DFT results

We ran r2SCAN on Co3Fe5Hf2Sc2 [P-6m2] and found that its mean atomic volume is 14.3 Å³ per atom.
We ran r2SCAN+U+rVV10 on FeRhO6S [P-1] and found that its mean atomic volume is 11.0 Å³ per atom.